Compound & Symmetry & System & Method & Remark & Total magnetic moment per atom [μB/atom] \\
\hline
Co4NbZr & F-43m & - & DFT (PBEsol) & doubtful & 0.07 \\
FePdNi4 & C2/m & (100) surface, 15.1 Å film & HSEsol & - & 1.14 \\
NiPd & - & (11-20)-oriented film, ~8 Å thick, outermost Pd replaced by Ru & HSE06 hybrid DFT & - & 1.04 \\
VSn2S4Se2 & C2/m & sheet, 2 layers & BEEF-vdW & - & 0.11 \\